DFT results

Sr2Au3Al6 [P-62m] was studied in r2SCAN meta-GGA, where its permittivity at 633 nm (ε1) equals -8.9 and its permittivity at 633 nm (ε2) equals 14.
ScZnGaAl [Pmmm] was studied in r2SCAN meta-GGA, where its permittivity at 633 nm (ε1) equals 7.2 and its permittivity at 633 nm (ε2) equals 32.
ordered RhIn0.75Al0.25 [P4/mmm] was studied in r2SCAN meta-GGA, where its permittivity at 633 nm (ε1) equals -0.37 and its permittivity at 633 nm (ε2) equals 14.
LaIrPt [P-6m2] was studied in r2SCAN meta-GGA, where its permittivity at 633 nm (ε1) equals 9.0 and its permittivity at 633 nm (ε2) equals 34.
Within r2SCAN meta-GGA, Sc5NbN6 [C2/m] is found to have a permittivity at 633 nm (ε1) of 1.1 and a permittivity at 633 nm (ε2) of 1.8.
Ca4In2O [I41/amd] was studied in r2SCAN meta-GGA, where its permittivity at 633 nm (ε1) equals -0.11 and its permittivity at 633 nm (ε2) equals 20.
Hf4Ni3Cu [Pmm2] was studied in r2SCAN meta-GGA, where its permittivity at 633 nm (ε1) equals 0.15 and its permittivity at 633 nm (ε2) equals 17.
Within r2SCAN meta-GGA, Hf2AuP [R-3m] is found to have a permittivity at 633 nm (ε1) of -2.8 and a permittivity at 633 nm (ε2) of 18.
PrCd2 [P6/mmm] was studied in r2SCAN meta-GGA, where its permittivity at 633 nm (ε1) equals -5.9 and its permittivity at 633 nm (ε2) equals 12.
Within r2SCAN meta-GGA, Ca4RhCu [C2/c] is found to have a permittivity at 633 nm (ε1) of -7.1 and a permittivity at 633 nm (ε2) of 9.6.
Within r2SCAN meta-GGA, Ta2Be [I4/mcm] is found to have a permittivity at 633 nm (ε1) of -2.0 and a permittivity at 633 nm (ε2) of 21.
Within r²SCAN+rVV10, Cs3PdAu2Br9 [P-3m1] is found to have a permittivity at 633 nm (ε1) of -0.75 and a permittivity at 633 nm (ε2) of 1.8.
Within r2SCAN meta-GGA, Y2Pd4ZnGe3 [P-4m2] is found to have a permittivity at 633 nm (ε1) of -4.1 and a permittivity at 633 nm (ε2) of 12.
BaPtAs [I41md] was studied in r²SCAN+rVV10, where its permittivity at 633 nm (ε1) equals -2.1 and its permittivity at 633 nm (ε2) equals 14.
Ti2NbAl5 [I4/mmm] was studied in r2SCAN meta-GGA, where its permittivity at 633 nm (ε1) equals 3.6 and its permittivity at 633 nm (ε2) equals 26.
La2Pt3Si [Pmm2] was studied in r2SCAN meta-GGA, where its permittivity at 633 nm (ε1) equals -2.7 and its permittivity at 633 nm (ε2) equals 14.
TiPt2Au [Pmmn] was studied in r2SCAN meta-GGA, where its permittivity at 633 nm (ε1) equals 6.3 and its permittivity at 633 nm (ε2) equals 33.
Within r2SCAN meta-GGA, SrPt2AlSi [P4/nmm] is found to have a permittivity at 633 nm (ε1) of -9.7 and a permittivity at 633 nm (ε2) of 8.8.
CaMg4Cu2 [Cmmm] was studied in r2SCAN meta-GGA, where its permittivity at 633 nm (ε1) equals -17 and its permittivity at 633 nm (ε2) equals 8.2.
Within r2SCAN meta-GGA, Ta4RhPt3 [C2/m] is found to have a permittivity at 633 nm (ε1) of -0.29 and a permittivity at 633 nm (ε2) of 34.
Within r2SCAN meta-GGA, ThRu2 [Fd-3m] is found to have a permittivity at 633 nm (ε1) of -1.9 and a permittivity at 633 nm (ε2) of 27.
Within r2SCAN meta-GGA, SrNi2Al3 [Cmcm] is found to have a permittivity at 633 nm (ε1) of 1.1 and a permittivity at 633 nm (ε2) of 14.
NbMnSi [P4/nmm] was studied in r2SCAN meta-GGA, where its permittivity at 633 nm (ε1) equals 3.3 and its permittivity at 633 nm (ε2) equals 23.
Within r2SCAN meta-GGA, W4Rh5Cu [Pmmm] is found to have a permittivity at 633 nm (ε1) of -1.3 and a permittivity at 633 nm (ε2) of 36.
Within r2SCAN meta-GGA, dithorium tricarbide [I-43d] is found to have a permittivity at 633 nm (ε1) of 5.5 and a permittivity at 633 nm (ε2) of 15.
Within r2SCAN meta-GGA, CaPtZn [P63/mmc] is found to have a permittivity at 633 nm (ε1) of -4.6 and a permittivity at 633 nm (ε2) of 19.
Within r2SCAN meta-GGA, Zr3Pd3In2Al [Amm2] is found to have a permittivity at 633 nm (ε1) of 2.8 and a permittivity at 633 nm (ε2) of 30.
Nb3RhIr2 [P4/mmm] was studied in r2SCAN meta-GGA, where its permittivity at 633 nm (ε1) equals 11 and its permittivity at 633 nm (ε2) equals 29.
Within r2SCAN meta-GGA, HfTi2Al [Cmcm] is found to have a permittivity at 633 nm (ε1) of 3.2 and a permittivity at 633 nm (ε2) of 23.
SrMg2PtSn [I4mm] was studied in r2SCAN meta-GGA, where its permittivity at 633 nm (ε1) equals -5.4 and its permittivity at 633 nm (ε2) equals 14.
RbMnSe2 [I-4m2] was studied in r²SCAN+rVV10, where its permittivity at 633 nm (ε1) equals 2.1 and its permittivity at 633 nm (ε2) equals 0.61.
Within r2SCAN meta-GGA, Rh2Al8Ge [C2/m] is found to have a permittivity at 633 nm (ε1) of 6.2 and a permittivity at 633 nm (ε2) of 37.